| crystal | space group | case | functional | result | lab value |
|---|---|---|---|---|---|
| LiMn₃Ge₂Te₆ | #12 | double counting: following, bands: r2scan, kelvin: 600 | r2SCAN+DMFT at 600 K | relative change in resistivity for a tenfold reduction in the assumed scattering rate 13 %; thermoelectric power factor S²σ of the paramagnetic phase at 600 K from DMFT 2.5 μW/(cm K²); κel (DMFT, PM phase, T = 600 K) 5.9 W/m·K | - |
| BFO (BiFeO₃) | #9 | - | r2SCAN+U | largest local moment 3.77 Bohr magnetons; spontaneous magnetization 0.00 T; magnetic energy difference ΔE = E_other − EFM (lowest-energy other order) -155 meV per magnetic atom | BiFeO3 (perovskite, R3c): ordered moment 3.7 μB (for Fe, neutron diffraction); BiFeO3 (rhombohedral, R3c): saturation magnetisation 0.00616 T (film, weak ferromagnetism, from M-H loop) |